Computed values

At the PBE level, L11 PtCu (R-3m) shows a density of states N(E) averaged over approximately EF ± 0.2 eV of 0.428 states/eV per atom and a mean magnitude of the group velocity on the Fermi surface of 7.388 10⁵ m/s.
At the HSE06@PBE level, zirconium(IV) nitride (Zr3N4) (I-43d, #220) shows a calculated E_gap of 2.7 eV. In the lab, Zr3N4 (cubic Th3P4 type, I-43d) shows a band gap of 1.6 eV (direct; spectroscopy combined with theory, soft X-ray spectroscopy).
At the PBEsol level, Cd5ZnP2BiAs (Amm2, #38) shows a lattice parameter a of 6.714 angstrom, a cell length b of 8.594 angstrom, a lattice constant c of 8.470 angstrom, a mass per unit volume of 6.614 g/cc, a ⟨dNN⟩ of 2.517 angstrom and a d_min(Cd–first shell) of 2.545 angstrom.
At the optB88-vdW level, TaWMo (P3m1, #156) shows a density of states N(E) averaged over approximately EF ± 0.2 eV of 0.490 states/eV per atom and a mean magnitude of the group velocity on the Fermi surface of 7.134 10⁵ m/s.
At the rev-vdW-DF2 level, W2NCl8 (P-1, #2) ((001) biaxial strain, ε = +2%) shows a maximum distance from Cl to its first-shell neighbors of 2.634 angstrom and a perpendicular strain ε⊥ along the (001) normal of -0.527 %.
According to PBE, cobalt carbonate (CoCO3) (R-3c, #167) (under uniaxial strain of +3% in the [0001] direction, other dimensions fixed) has a magnetic moment per atom of 0.0 μB per atom.
At the LDA level, wurtzite aluminum antimonide ((0001) biaxial strain, ε = +1.5%) shows a calculated E_gap of 0.8 eV. Experiment gives unstrained AlSb (F-43m) a band gap of 1.63 eV (300 K).
According to mBJ, PbHgSSe (R3m, #160) has a calculated E_gap of 0.4 eV.